Computed values

Compound, Space group, System, Functional, Remark, Result
InGaZnO4 (indium gallium zinc oxide), P2/m, "Mn_{Ga}, cation-ordered structure, total magnetic moment 2 μB for q = +2 and 3 μB for q = +1", HISS, "from an extrapolated curve; such barriers missed their lab check, and real ones can be far lower", classical electron capture barrier at charge +2 from the configuration coordinate diagram 0.75 eV; Marcus activation energy for electron capture by the defect in charge state +2 1.07 eV; Marcus barrier height for hole trapping at the defect with charge +1 0.18 eV
monoclinic HfO2, -, "Ag_{Hf}, spin magnetic moments of 0 and 1 μB in charge states +1 and 0, respectively", DD-r2SCAN, "one charge is never the lowest (negative U); the carrier changes its orbital on the way; one vibration describes it poorly; the host also self-traps holes; from an extrapolated curve; such barriers missed their lab check, and real ones can be far lower", "ΔE_b for hole capture, q = 0 (classical, from potential energy curves along the configuration coordinate) 0.37 eV"
wurtzite GaN, P63mc, "Cr on Ga's site, net spin 2 μB at charge +1 and 3 μB at charge 0", DD-r2SCAN, "such barriers missed their lab check, and real ones can be far lower", "classical electron capture barrier at charge +1 from the configuration coordinate diagram 0.18 eV; Marcus activation energy for electron capture by the defect in charge state +1 0.19 eV; ΔE_b for hole capture, q = 0 (classical, from potential energy curves along the configuration coordinate) 0.78 eV; Marcus barrier height for hole trapping at the defect with charge 0 0.57 eV"
beta-Si3N4, -, "N_{i}, total spin moment of 0 μB in the -1 charge state and 1 μB in the -2 charge state, with a metastable structure in the -1 charge state", HSE06 hybrid DFT, "one charge is never the lowest (negative U); such barriers missed their lab check, and real ones can be far lower", "classical electron capture barrier at charge -1 from the configuration coordinate diagram 0.21 eV; ΔE_b for hole capture, q = -2 (classical, from potential energy curves along the configuration coordinate) 1.23 eV"
GaAs (gallium arsenide), -, "Ti_{Ga}, spin magnetic moments of 1 and 2 μB in charge states 0 and -1, respectively", HISS, "such barriers missed their lab check, and real ones can be far lower", classical electron capture barrier at charge 0 from the configuration coordinate diagram 0.47 eV; Marcus activation energy for electron capture by the defect in charge state 0 0.42 eV
Si, -, "Pt_{Si}–Na_{i} complex, spin magnetic moments of 1 and 0 μB in charge states 0 and -1, respectively", r2SCAN meta-GGA, "the spin is unsure; from an extrapolated curve; such barriers missed their lab check, and real ones can be far lower", "ΔE_b for hole capture, q = -1 (classical, from potential energy curves along the configuration coordinate) 0.72 eV"
β-Ga2O3, C2/m, "C on O's site, on the O site with 3 Ga neighbours at a mean 1.87 Å, net spin 1 μB at charge +1 and 0 μB at charge 0", r2SCAN meta-GGA, "one charge is never the lowest (negative U); the host also self-traps holes; such barriers missed their lab check, and real ones can be far lower", "ΔE_b for hole capture, q = 0 (classical, from potential energy curves along the configuration coordinate) 0.00 eV; Marcus barrier height for hole trapping at the defect with charge 0 0.00 eV"
4H-SiC, P63mc, "vanadium (V, which isn't a vacancy) on Si's site, on the quasi-cubic site of Si, net spin 1 μB at charge 0 and 2 μB at charge -1", HSE06 hybrid DFT, "such barriers missed their lab check, and real ones can be far lower", classical electron capture barrier at charge 0 from the configuration coordinate diagram 0.46 eV; Marcus activation energy for electron capture by the defect in charge state 0 0.42 eV; Marcus barrier height for hole trapping at the defect with charge -1 1.65 eV
bixbyite In2O3, Ia-3, "Mo_{In}, In site with O coordination number 6 and average bond distance 2.19 Å, supercell moment 0 μB for charge +3, 1 μB for charge +2", HISS, "such barriers missed their lab check, and real ones can be far lower", classical electron capture barrier at charge +3 from the configuration coordinate diagram 0.11 eV; Marcus activation energy for electron capture by the defect in charge state +3 0.13 eV